DFT results

According to PBE0-D3(BJ)//ωB97X-D3(BJ), the electron-induced dipolar dissociation of gaseous WHCl3 into Cl⁻ and WHCl2⁺ (remark: not checked against measurements) has a thermochemical threshold energy at 0 K of 8.89 eV.
According to PBE0-D3(BJ)//ωB97X-D3(BJ), the gas-phase dissociative ionization e⁻ + SiH2(NEtMe) → SiH2⁺ + NEtMe + 2 e⁻ (remark: not checked against measurements) has a thermochemical threshold energy at 0 K of 11.97 eV.
At the CCSD(T)//ωB97X-D3(BJ) level, the dissociation of an isolated OsO2Cl2 molecule into OsO2Cl and Cl⁻ upon capture of a free electron (remark: not checked against measurements; some of this molecule's thresholds have a large triples correction) shows a thermochemical threshold energy at 0 K of -1.06 eV.
At the ωB97M-V//ωB97X-D3(BJ) level, the gas-phase ion-pair formation e⁻ + Rh(acac)(cod) → Rh(cod)⁺ + acac⁻ + e⁻ (acac: acetylacetonato, cod: 1,5-cyclooctadiene) (remark: not checked against measurements) shows a thermochemical threshold energy at 0 K of 7.52 eV.
According to ωB97M-V//ωB97X-D3(BJ), the gas-phase dissociative ionization e⁻ + Al(vinyl)Cl → AlCl⁺ + C2H3 + 2 e⁻ (remark: not checked against measurements) has a thermochemical threshold energy at 0 K of 10.93 eV.
According to B2GP-PLYP-D3(BJ)//ωB97X-D3(BJ), the gas-phase dissociative electron attachment e⁻ + ReI5 → ReI4 + I⁻ (remark: not checked against measurements) has a thermochemical threshold energy at 0 K of -1.05 eV.
According to PBE0-D3(BJ)//ωB97X-D3(BJ), the gas-phase ion-pair formation e⁻ + Ru(Me-amd)(CO)2 → Ru(Me-amd)(CO)⁻ + CO⁺ + e⁻ (Me-amd: N,N'-dimethylacetamidinato) (remark: not checked against measurements) has a thermochemical threshold energy at 0 K of 15.47 eV.
According to B2GP-PLYP-D3(BJ)//ωB97X-D3(BJ), the gas-phase dissociative ionization e⁻ + APTES → CH3CH2OSi(O)(OCH2CH3)CH2CH2CH2NH2⁺ (rearranged) + C2H5 + 2 e⁻ (parent molecule: (3-aminopropyl)triethoxysilane) (remark: not checked against measurements) has a thermochemical threshold energy at 0 K of 7.87 eV.
According to PBE0-D3(BJ)//ωB97X-D3(BJ), the gas-phase ion-pair formation e⁻ + GeMeBr3 → GeMeBr2⁺ + Br⁻ + e⁻ (remark: not checked against measurements) has a thermochemical threshold energy at 0 K of 7.55 eV.
According to B2GP-PLYP-D3(BJ)//ωB97X-D3(BJ), the gas-phase dissociative ionization e⁻ + IrCp(cod) → IrCp + cod⁺ + 2 e⁻ (cod: 1,5-cyclooctadiene) (remark: not checked against measurements) has a thermochemical threshold energy at 0 K of 14.18 eV.
At the PBE0-D3(BJ)//ωB97X-D3(BJ) level, the gas-phase ion-pair formation e⁻ + InCl(OMe) → In(OMe)⁺ + Cl⁻ + e⁻ (remark: not checked against measurements) shows a thermochemical threshold energy at 0 K of 6.72 eV.
At the B2GP-PLYP-D3(BJ)//ωB97X-D3(BJ) level, the gas-phase dissociative electron attachment e⁻ + n-C3F7OCF=CF2 → CF2CFOCF2CF2 + CF3⁻ (parent molecule: perfluoro(propyl vinyl ether)) (remark: not checked against measurements) shows a thermochemical threshold energy at 0 K of 2.14 eV.